First-principles data

When CoCrRuSi in F-43m, No. 216 is calculated with r2SCAN meta-GGA, the rigidity modulus is 90 GPa and the Young's modulus of elasticity is 241 GPa.

When Pb2PoS in R-3m is calculated with r2SCAN+rVV10, the rigidity modulus is 22 GPa and the Young's modulus of elasticity is 58 GPa.

We ran r2SCAN meta-GGA on NbMoC2 in R-3m and found that its rigidity modulus is 178 GPa and its Young's modulus of elasticity is 453 GPa.

We ran DFT-LDA on B2 InPd and found that its rigidity modulus is 36 GPa and its Young's modulus of elasticity is 100 GPa.